Within PBEsol, Sc$_{6}$MoAs$_{2}$ [P-62m] is found to have a density of states N(E) averaged over approximately E$_{F}$ ± 0.2 eV of 0.731 states/eV per atom, a G$_{H}$ of 46.80 GPa, an E$_{VRH}$ of 118.7 GPa, a C11 of 145.8 GPa, a C12 of 66.59 GPa and a C13 of 58.29 GPa.

Within r2SCAN, the (100) surface of PbSbO2I [Cmcm] (5.7 Å film) is found to have an EA of 4.49 eV.

A V_B⁰ center in CuB₂SnO₆ [P1̄] (30-atom cell, μi = μi(pure element)) was studied in SevenNet-l3i5 (machine-learned potential), where its formation energy equals 9.05 eV.

Within r2SCAN, the (110) surface of RuCrP2 [Pmc21] (8.1 Å film) is found to have a magnetic moment of 0.70 μ_B/atom.